DFT results

At the LAK on r2SCAN geometries level, a Ga atom (bonded to 4 O at 1.81 to 1.92 Å) in amorphous InGaZnO4 (defect-free, quenched sample 6) (remark: such values missed their lab check; a learned potential made the glass) shows a quadrupole coupling C_Q of ⁷¹Ga of 19.0 MHz.